Calculated properties

crystal; space group; system; method; calculated E_gap [eV]
Pd8Te; I4/mmm; -1% uniaxial strain parallel to [001]; r2SCAN+SOC; 0.00